Calculations on F6LaTl (space group No. 11) with r²SCAN yield a ρ of 7.11 g/cm³, a formation energy ΔEcp relative to the most competing phases of 21 meV atom⁻¹ and a cohesion energy of 4.65 eV atom⁻¹.

Calculations on BaBr6 (space group No. 15) with r²SCAN yield a ρ of 4.03 g/cm³ and a cohesion energy of 2.49 eV atom⁻¹.

With GGA-PBE, we obtain for Hf2TaFe3Sb3 (space group Imm2) a ρ of 10.61 g/cm³, a formation energy ΔEcp relative to the most competing phases of 11 meV atom⁻¹, a cohesion energy of 5.20 eV atom⁻¹ and an electronic density of states at the Fermi level N(EF) of 0.93 per eV per atom.

Calculations on CrCl2 (space group Pnnm) with GGA-PBE yield a ρ of 2.66 g/cm³, a formation energy ΔEcp relative to the most competing phases of 69 meV atom⁻¹ and a cohesion energy of 3.31 eV atom⁻¹. Experimentally, it has a density of 2.878 g/cm³ (orthorhombic) and a cohesive energy of 3.58 eV per atom (heats of formation).

With GGA-PBE, we obtain for nickel chromate (NiCrO4) (space group No. 63) a ρ of 4.12 g/cm³, a formation energy ΔEcp relative to the most competing phases of -66 meV atom⁻¹ and a cohesion energy of 5.01 eV atom⁻¹.

With r²SCAN, we obtain for MnRe3V2 (space group No. 164) a ρ of 14.44 g/cm³, a cohesion energy of 6.12 eV atom⁻¹ and an electronic density of states at the Fermi level N(EF) of 0.494 per eV per atom.

With r2SCAN+rVV10, we obtain for As2BaMg4Si (space group No. 123) a ρ of 3.57 g/cm³, a formation energy ΔEcp relative to the most competing phases of 28 meV atom⁻¹ and a cohesion energy of 3.32 eV atom⁻¹.

Calculations on MnSc2Se4 (space group No. 227) with r²SCAN yield a ρ of 4.45 g/cm³, a formation energy ΔEcp relative to the most competing phases of -4 meV atom⁻¹ and a cohesion energy of 4.74 eV atom⁻¹.

Calculations on CaFrI3 (space group No. 63) with r2SCAN+rVV10 yield a ρ of 4.87 g/cm³ and a formation energy ΔEcp relative to the most competing phases of 7 meV atom⁻¹.

With r²SCAN, we obtain for C2GaLiO6 (space group No. 148) a ρ of 3.64 g/cm³ and a cohesion energy of 5.45 eV atom⁻¹.

With GGA-PBE, we obtain for BeCu3S4Y (space group No. 7) a ρ of 4.36 g/cm³, a formation energy ΔEcp relative to the most competing phases of 71 meV atom⁻¹ and a cohesion energy of 4.25 eV atom⁻¹.

With r2SCAN+U, we obtain for Co2O5P (space group No. 2) a ρ of 4.60 g/cm³ and a formation energy ΔEcp relative to the most competing phases of 34 meV atom⁻¹.

Calculations on tin(II) chloride fluoride (SnClF) (space group No. 148) with r2SCAN+rVV10 yield a ρ of 4.17 g/cm³ and a cohesion energy of 3.66 eV atom⁻¹.

With r²SCAN, we obtain for B4Ir4Y (space group No. 86) a ρ of 13.07 g/cm³, a formation energy ΔEcp relative to the most competing phases of -22 meV atom⁻¹, a cohesion energy of 7.00 eV atom⁻¹ and an electronic density of states at the Fermi level N(EF) of 0.24 per eV per atom.

Calculations on MgO7V6 (space group No. 160) with r2SCAN+U yield a ρ of 5.26 g/cm³ and a formation energy ΔEcp relative to the most competing phases of 74 meV atom⁻¹.

With r²SCAN, we obtain for NbWC (space group P4/nmm) a ρ of 12.20 g/cm³, a formation energy ΔEcp relative to the most competing phases of 58 meV atom⁻¹, a cohesion energy of 7.73 eV atom⁻¹ and an electronic density of states at the Fermi level N(EF) of 0.45 per eV per atom.

Calculations on Fe2Mg3S8Sn (space group No. 166) with r²SCAN yield a ρ of 3.32 g/cm³, a formation energy ΔEcp relative to the most competing phases of 61 meV atom⁻¹ and a cohesion energy of 3.91 eV atom⁻¹.

With GGA-PBE, we obtain for Fe2CoZnC (space group P4/mmm) a ρ of 7.76 g/cm³, a formation energy ΔEcp relative to the most competing phases of 50 meV atom⁻¹, a cohesion energy of 4.76 eV atom⁻¹ and an electronic density of states at the Fermi level N(EF) of 0.68 per eV per atom.

With r²SCAN, we obtain for CoOsU2 (space group No. 5) (no spin) a ρ of 18.04 g/cm³, a cohesion energy of 6.05 eV atom⁻¹ and an electronic density of states at the Fermi level N(EF) of 0.93 per eV per atom.

With r2SCAN+U, we obtain for Cr2Fe2O11Tl2 (space group No. 160) a ρ of 5.57 g/cm³ and a formation energy ΔEcp relative to the most competing phases of 149 meV atom⁻¹.

Calculations on Li2PdS2 (space group No. 36) with r²SCAN yield a ρ of 3.59 g/cm³, a formation energy ΔEcp relative to the most competing phases of 83 meV atom⁻¹ and a cohesion energy of 3.64 eV atom⁻¹.

Calculations on sulfuric acid monohydrate ((H3O)HSO4) (space group No. 2) with r²SCAN yield a ρ of 1.96 g/cm³, a formation energy ΔEcp relative to the most competing phases of 10 meV atom⁻¹ and a cohesion energy of 3.82 eV atom⁻¹.

Calculations on LiTiF4 (space group I41md) with r2SCAN+U yield a ρ of 3.21 g/cm³ and a formation energy ΔEcp relative to the most competing phases of 22 meV atom⁻¹.

Calculations on Co2Ga2Mn (space group No. 164) with r²SCAN yield a ρ of 7.53 g/cm³, a formation energy ΔEcp relative to the most competing phases of 133 meV atom⁻¹, a cohesion energy of 3.76 eV atom⁻¹ and an electronic density of states at the Fermi level N(EF) of 0.50 per eV per atom.